ordered AgZnAl0.75Ga0.25Te3 in P1, #1 by r2SCAN+D4+SOC (remark: doubtful: it includes the strain energy of another functional's geometry) => ΔE_mix vs. Cm AgZnGaTe3 and Cm AgZnAlTe3 0.175 meV per atom